At the vdW-DF3-opt2 level, V6CrOs3Ru2 (Immm) shows a volume of 13 Å³ per atom.